AgCuGeSe<sub>3</sub> [Cc] | HSE06 + SOC | electron mass in the lightest direction: 0.078 m_e | electron mass in the heaviest direction: 0.11 m_e | electron density of states mass: 0.090 m_e | effective density of conduction states at 300 K: 6.7e+17 per cm³ | hole mass: 0.49 m_e | hole mass in the lightest direction: 0.20 m_e
VCoGe [Pnma] | HSE06 | electron mass in the lightest direction: 0.83 m_e | electron mass in the heaviest direction: 1.8 m_e | electron density of states mass: 2.1 m_e | effective density of conduction states at 300 K: 7.7e+19 per cm³ | hole mass: 1.4 m_e | hole mass in the lightest direction: 1.2 m_e
PdF<sub>3</sub> [P321] | HSE06 | electron mass in the lightest direction: 0.74 m_e | electron mass in the heaviest direction: 1.1 m_e | electron density of states mass: 1.7 m_e | effective density of conduction states at 300 K: 5.7e+19 per cm³
α-PbO<sub>2</sub> | HSE06 + SOC | electron mass in the lightest direction: 0.10 m_e | electron mass in the heaviest direction: 0.12 m_e | electron density of states mass: 0.10 m_e | effective density of conduction states at 300 K: 8.4e+17 per cm³ | hole mass: 1.3 m_e | hole mass in the lightest direction: 0.51 m_e
Ba<sub>5</sub>P<sub>4</sub> [Cmce] | HSE06 + SOC | electron mass in the lightest direction: 1.3 m_e | electron mass in the heaviest direction: 7.8 m_e | electron density of states mass: 5.6 m_e | effective density of conduction states at 300 K: 3.3e+20 per cm³ | hole mass: 0.81 m_e | hole mass in the lightest direction: 0.44 m_e
Cu<sub>3</sub>SiO<sub>4</sub> [I-42m] | HSE06 | electron mass in the lightest direction: 1.8 m_e | electron mass in the heaviest direction: 7.8 m_e | electron density of states mass: 2.6 m_e | effective density of conduction states at 300 K: 1.1e+20 per cm³ | hole mass: 6.6 m_e | hole mass in the lightest direction: 5.7 m_e
PdSe [P4<sub>2</sub>/m] | HSE06 + SOC | electron mass in the lightest direction: 0.32 m_e | electron mass in the heaviest direction: 0.57 m_e | electron density of states mass: 0.38 m_e | effective density of conduction states at 300 K: 5.9e+18 per cm³ | hole mass: 1.1 m_e | hole mass in the lightest direction: 1.0 m_e